Computed values

Compound  System  Functional  Remark  Result
a-In-Ga-O (cation ratio In:Ga = 1:1)  Ga atom (neighbours O at 1.84, 1.84 and 1.91 Å; H at 1.61 Å; nearest metal Ga at 3.20 Å; 1.61 Å from the defect) at an O vacancy holding one H (charge 0; as H on metal; the missing O was bonded to 1 In and 2 Ga; nearest metals Ga at 1.8 Å, In at 2.1 Å, Ga at 2.8 Å, In at 3.5 Å and Ga at 3.7 Å)  DFT (r2SCAN)  a learned potential made the glass; it may ionize in a larger cell; this form is never the stable one in HSE06  atomic s spin population ρ_s in the PAW sphere 0.002 electrons; atomic p spin population (PAW sphere) 0.007 electrons; d contribution to the atomic spin moment inside the PAW sphere 0.000 electrons
non-crystalline In–Ga–Zn oxide with [In]:[Ga]:[Zn] = 2:3:1  O atom (neighbours Ga at 1.89 Å (which has 4 O), Ga at 2.03 Å (5 O), Zn at 2.10 Å (4 O), In at 2.41 Å (4 O); 2.1 Å from the defect) at an O vacancy (charge +1; the missing O was bonded to 1 In and 2 Ga; nearest metals In at 1.4 Å, Ga at 2.0 Å, Ga at 2.4 Å, In at 3.3 Å and Zn at 3.5 Å)  LAK on r2SCAN geometries  a learned potential made the glass; this form is never the stable one in HSE06  atomic s spin population ρ_s in the PAW sphere 0.007 electrons; atomic p spin population (PAW sphere) 0.089 electrons